CN–Si₆–F sheet stretched by 1% and charged to 1.8×10¹³ e⁻/cm²
functional: Quantum ESPRESSO (PBE, charged gate)
Stark shift ΔE_g: -162 meV
capacitive effective thickness: 1.79 nm

H|Ge1Si1|H with 12.5×10¹² electrons per cm²
functional: VASP (PBE, rigid bands)
Stark shift ΔE_g: 31 meV
capacitive effective thickness: 1.67 nm